triclinic Cd2Hg4SeS5 (P1, No. 1); GGA-PBEsol; energy of mixing from CdHg2Se3 and CdHg2S3 in the Cc structure: 4.009 meV/atom
triclinic Cd2Hg4Se3S3 (P1, No. 1); GGA-PBEsol; energy of mixing from CdHg2Se3 and CdHg2S3 in the Cc structure: 5.987 meV/atom